First-principles data

a-In-Zn-O (In:Zn = 5:1) containing an H_i defect, sample #3, 174 atoms by HISS + transition-state theory with r2SCAN prefactors (remark: a learned potential made the glass; the activation energy is too high, to judge by measurements; corrected for the glass's own relaxation) => defect diffusivity at 100 °C in charge state +1, as log10(D in cm²/s) -16.7, defect diffusivity at 200 °C in charge state +1, as log10(D in cm²/s) -13.4, defect diffusivity at 300 °C in charge state +1, as log10(D in cm²/s) -11.3, defect diffusivity at 400 °C in charge state +1, as log10(D in cm²/s) -9.8
monoclinic HfO2 (P21/c), As on Hf's site, net spin 0 μB at charge +1 and 1 μB at charge 0 by HSE06 (remark: one charge is never the lowest (negative U)) => configuration coordinate displacement ΔQ for the +1/0 transition 4.79 amu^½ Å, peak atomic displacement for the +1/0 charge-state pair 0.50 Å
thermal ALD of PtSi on Si-terminated PtSi(011) (axes b < a < c) from PtCl2(CO)2, then SiH3Cl, doses: 10 Pa for 2 s then 100 Pa for 10 s, with 5 s purges by a mean-field microkinetic model on optB88-vdW//rev-vdW-DF2 (worse than guessing on published processes) (remark: this model missed its lab check; growth from the precursor alone may be false; the model has no sink for the precursor's carbon, so any that stays limits growth; some by-products' volatility is assumed; saturation is unsure, as dense layers rebuild the surface; a dose's limit may be the assumed depth at some temperatures) => ALD window lower temperature limit, 50–400 °C scan 300 °C
an isolated pair of neutral Li and Cr atoms, lowest electronic state found, spin-unrestricted by scalar-relativistic r2SCAN => net unpaired electron count at an internuclear distance of 0.07 Å 3, net unpaired electron count at an internuclear distance of 0.1 Å 3, net unpaired electron count at an internuclear distance of 0.125 Å 3, net unpaired electron count at an internuclear distance of 0.15 Å 3, net unpaired electron count at an internuclear distance of 0.2 Å 3, net unpaired electron count at an internuclear distance of 0.25 Å 3
4H-carborundum, B on the C site neighboring a C vacancy, most stable configuration on the diffusion path by HSE06 (remark: a rival form or path lies close; not checked against measurements) => lowest eigenvalue of the elastic dipole tensor in charge state -1, with the Fermi level at the VBM (positive for lattice expansion) -10.3 eV, second-largest principal value of the elastic dipole tensor P_ij at q = -1 with the Fermi level at the valence band edge (positive sign for expansion) -0.3 eV, largest principal elastic dipole component, q = -1, Fermi level referenced to and set at the VBM (positive sign for lattice dilation) 21.6 eV
amorphous In-Ga oxide (In:Ga = 3:1), O atom (bonded to 2 In and 1 Ga; 2.58 Å from the defect) at an O vacancy holding two H (charge +2; as one H on metal and a hydroxyl; the missing O was bonded to 2 In and 2 Ga; nearest metals Ga at 2.0 Å, In at 2.2 Å, Ga at 2.2 Å, In at 2.7 Å and Ga at 3.4 Å) by r²SCAN (remark: such values missed their lab check; a learned potential made the glass) => C_Q(¹⁷O) 5.30 MHz, η_Q 0.10
H2 adsorbed on Si-terminated hexagonal MoSi2(10-11) by rev-vdW-DF2 (remark: this method missed its lab check) => energy of adsorption (negative = exothermic) -0.06 eV
SiGe (F-43m) with B replacing 3.12% of the Si atoms (7.3×10²⁰ cm⁻³), non-SOC calculation, ordered alloy host at its undoped r2SCAN lattice constants, periodic neutral impurity array by HSE06 on r2SCAN geometries (remark: not checked against measurements) => rms hole–impurity matrix element times supercell volume at momentum transfer 0.57 Å⁻¹, 0.34 eV from the band edge 30 eV Å³
bare α-quartz SiO2(0001), closed by siloxane bridges, band of the rock of CH3 bonded to C (mixed with the rock of CH2 bonded to C and N; the 4th highest in wavenumber of 4 such; 2 modes per cell) at the reacting site after the step Hf(NEtMe)4 → Hf(NEtMe)3* + NEtMe*, 1.4 nm² supercell by r2SCAN+rVV10 (remark: such values missed their lab check in r2SCAN+rVV10; the product may have lower forms) => ω_harm (lowest mode of the band) 794 cm-1, upper end of the band's harmonic frequency range 800 cm-1
tantalum monoarsenide (I4_1md, tetragonal) by r²SCAN (remark: not checked against measurements) => ballistic conductance per cross-sectional area of the bulk crystal for [100] transport at 300 K 0.0408 ×10¹⁵ S/m²
Rh(111) whose terrace holds 4.0 F atoms per nm², etch step *RhF2 + *F → RhF3(g) (the Rh is an adatom, and takes F from the terrace), surface unit cell of 0.99 nm² by r2SCAN+rVV10 (remark: not checked against measurements; its electronic state is in doubt; r2SCAN+rVV10's magnetism here may be an artefact; the open-shell product is less sure) => effective barrier including desorption, defined as the largest rise from any state to a later state 3.94 eV
disilicon dinitride oxide (Cmc2_1, orthorhombic), O-on-N antisite defect neighboring a Si vacancy, charge 0, spin 1/2, about C1 symmetry, nucleus: O with 2 Si at 1.62 to 1.64 Å, 3.56 Å from the atom with the most spin by DD-PBE0 on HSE06 geometries => isotropic part of the ¹⁷O hyperfine tensor -17.2 MHz, anisotropic ¹⁷O hyperfine coupling constant b (A∥ = a + 2b) -2.55 MHz, e²qQ/h for ¹⁷O -5.81 MHz, integrated spin magnetization in the atom's Voronoi volume 0.015 electrons
OSG network (SiCOH) of composition Si22C22O33H66 with as many CH3 groups as silicon atoms, one HF molecule, at the transition state in the bottleneck of one cell, centered 1.59 Å from the nearest atom of the unperturbed glass, shortest contact H···H 1.98 Å by r2SCAN+rVV10 (remark: the glass is a bond-switching model) => rigid-host harmonic ω_max of the guest 3960 cm-1, rigid-host harmonic frequency ω of guest mode 2 (in descending order of frequency) 340 cm-1, rigid-host harmonic frequency ω of guest mode 3 (in descending order of frequency) 160 cm-1, 4th largest harmonic wavenumber of the guest species with the host immobilized 110 cm-1, 5th largest harmonic wavenumber of the guest species with the host immobilized 70 cm-1
*Mo(NH)F4 → *Mo(HF)NF3 on β-Mo2N(001) (Mo/N termination) by RPBE//rev-vdW-DF2 (remark: this method puts whole depositions too far uphill) => energy of reaction with all species adsorbed separately 1.00 eV
ZnO (P63mc) with F on 2.08% of the O sites (8.8×10²⁰ cm⁻³), periodic array of neutral dopants, at the undoped r2SCAN lattice, no spin-orbit coupling by LAK on r2SCAN geometries (remark: not checked against measurements) => Fermi energy measured from the bottom of the conduction band for rigid filling of the undoped host bands with as many electrons 1.024 eV, DOS at the Fermi level in the rigid-band approximation (undoped host, same electron density) 1.7e+21 per eV per cm³
bare Mo(110), MoCl5 adsorbed on a full inhibitor layer of tris(dimethylamino)(methyl)silane (bound by SiMe(NMe2)3 → SiC5H15N2* + C2H6N*; 1.3 per nm²), 1.54 nm² cell, gas at 10 Pa by transition-state theory on r2SCAN+rVV10 (remark: not checked against measurements; the adsorbed precursor is ionized, so this holds only at about one per cell; with estimated vibrations) => log10(equilibrium coverage) of the molecularly adsorbed species at 400 °C, as a fraction of sites and with reactions neglected 0.0
amorphous InGaZnO4 quenched at 3 K/ps, Ga atom (bonded to 5 O at 1.86 to 2.29 Å), undefected host, quenched structure no. 1 by r2SCAN with semicore states (remark: such values missed their lab check; a learned potential made the glass) => ⁷¹Ga quadrupole coupling C_Q (eQV_zz/h) 14.1 MHz
Be-substituted rocksalt MgO (1 Be_Mg per 16-f.u. cell), (111) film at +2% biaxial strain, space group Cm, pseudocubic axes a ≤ b ≤ c by GGA-PBEsol (remark: not checked against measurements; includes local shifts around the defects) => average polar displacement of Mg along a 0.019 Å, avg. Mg polar shift ∥ b 0.021 Å, mean Mg polar displacement ⟨u_c⟩ 0.021 Å, ionic dipole moment per unit volume from formal charges 12.5 μC/cm²
gas-phase oxidative addition Ir(C2H4)Cp + H2O → IrH(C2H4)Cp(OH) by PBE0-D3(BJ)//ωB97X-D3(BJ) (remark: the same calculation in ωB97M-V missed its lab check on activation energies) => ΔH‡(298 K) relative to separated reactants on the singlet surface 2.2 kJ/mol
O interstitial at the asymmetric Σ75 (3 -4 0)/(2 -11 10) grain boundary in bcc W (52.2°), site no. 38 of 117 in order of increasing energy from a machine-learning potential, 0.66 solutes per nm² by LAK + Landauer transport (remark: the same calculation in r2SCAN missed its lab check on pure metals' clean boundaries) => Δγ_GB (specific resistance change from the clean GB) 0.040 fΩ m², areal resistance 2.04 fΩ m², average probability that an electron coming from the (3 -4 0) grain is reflected 59.3 %, average probability that an electron coming from the (2 -11 10) grain is reflected 59.0 %, Landauer–Büttiker conductance per unit area 0.2895 ×10¹⁵ S/m²
gaseous Ir(acac), name: (acetylacetonato)iridium by B2GP-PLYP-D3(BJ)//ωB97X-D3(BJ) (remark: not checked against measurements) => vertical ionization energy 6.97 eV, adiabatic ionization energy (AIE) 6.94 eV
B–N bond cleavage in B(OH)2-NHSiH3 (a cluster model of SiBN) by HF2⁻ in aqueous solution, 3 additional explicit water molecules, 1 M etchant, associative mechanism by DLPNO-CCSD(T)/CBS//B3LYP-D4 plus ωB97M-V/SMD solvation (remark: this method missed its lab check; the change with temperature is unreliable) => log10(k_Eyring/s⁻¹) per bond at 80 °C with 1 mol/L etchant 0.6
TaTe4 (P4/mcc), r2SCAN structure by LAK (remark: without dispersion, so weakly bound layers or chains may lie too far apart) => areal ballistic conductance for transport normal to the (001) plane 0.249 ×10¹⁵ S/m², areal ballistic conductance for transport normal to the (100) plane 0.127 ×10¹⁵ S/m², areal ballistic conductance for transport normal to the (110) plane 0.125 ×10¹⁵ S/m², areal ballistic conductance for transport normal to the (101) plane 0.205 ×10¹⁵ S/m², areal ballistic conductance for transport normal to the (111) plane 0.183 ×10¹⁵ S/m²
adlayer of iPr-amd on Ni-terminated δ-Ni2Si(100) (axes b < a < c), 1.57 nm² cell, iPr-amd: N,N'-diisopropylacetamidinate by rev-vdW-DF2 => Φ(θ = 0.6 nm⁻²) 3.94 eV, q_Bader per adsorbate (average, 0.6 nm⁻²) -0.61 e, Φ(θ = 1.3 nm⁻²) 3.38 eV, q_Bader per adsorbate (average, 1.3 nm⁻²) -0.68 e, Φ(θ = 1.9 nm⁻²) 3.29 eV, q_Bader per adsorbate (average, 1.9 nm⁻²) -0.62 e
wurtzite AlN with La on 4.17% of the cation sites, stress-free, one quasi-random Al46La2N48 cell by HSE06 (remark: the same calculation in r2SCAN+rVV10 missed its lab check) => ε_∞ perpendicular to c 4.34, electronic contribution-only relative permittivity ε_∞,33, 3 ∥ c 4.50
polar orthorhombic (Pca21) Hf0.5Zr0.5O2 with Cd on 6.25% of the cation sites and compensating vacancies on 3.12% of the O sites, stress-free, one quasi-random Hf15Zr15Cd2O62 cell by r2SCAN+rVV10 => effective coordination of O atoms 3.4, average bond distance of O to its bonded neighbors 2.135 Å
zinc monoxide (P6_3mc, hexagonal), wurtzite, uniaxial tension along [10-10], all other stress components relaxed by r²SCAN (remark: on a k-mesh that may miss the band edges) => calculated E_g at 0% strain in tension 1.23 eV, calculated E_g at 1% strain in tension 1.22 eV, calculated E_g at 2.5% strain in tension 1.19 eV, calculated E_g at 5% strain in tension 1.15 eV, calculated E_g at 7.5% strain in tension 1.10 eV, calculated E_g at 10% strain in tension 1.05 eV
(1 1 1) platinum dialuminide surface (Fm-3m, cubic), outer planes as cut: Al/Al/Pt/Al at depths of 0.0/1.7/2.6/3.4 Å by RPBE//rev-vdW-DF2 (remark: not checked against measurements) => E_surf (at mid-range chemical potentials) 1.92 J m-2
Au2Bi (Fd-3m, cubic), r²SCAN geometry by r2SCAN + spin-orbit coupling => Fermi velocity averaged over the Fermi surface 7.69 ×10⁵ m/s
the reaction TiCp(NH)Cl2* → TiCpCl2* + NH* on N/Ti-terminated TiN(100) by optB88-vdW//rev-vdW-DF2 (remark: the same calculation in rev-vdW-DF2 missed its lab check; a lower path, on which other bonds change too, may exist; a much lower path may exist) => activation barrier relative to the adsorbed reactant 1.97 eV
copper (Fm-3m, cubic), free-standing (110) nanofilm (thickness 2.28 nm), 18 atomic layers thick, [1-10] transport at 300 K, states projected onto atom-centered spheres by r²SCAN => proportion of the total ballistic conductance G_bal in atomic plane 1, counting from the top 5.3 %, proportion of the total ballistic conductance G_bal in atomic plane 2, counting from the top 5.6 %, proportion of the total ballistic conductance G_bal in atomic plane 3, counting from the top 5.6 %, proportion of the total ballistic conductance G_bal in atomic plane 4, counting from the top 5.4 %, proportion of the total ballistic conductance G_bal in atomic plane 5, counting from the top 5.8 %, proportion of the total ballistic conductance G_bal in atomic plane 6, counting from the top 5.5 %
gas-phase dissociative ionization e⁻ + AsH2(NEt2) → AsH2⁺ + NEt2 + 2 e⁻ by PBE0-D3(BJ)//ωB97X-D3(BJ) (remark: not checked against measurements) => thermochemical threshold at 0 K 11.60 eV